Computed values

At the DD-r²SCANH level, CN (Pnnm) (+0.5% biaxial strain in the (010) plane) shows a computed min. direct gap of 6.354 eV.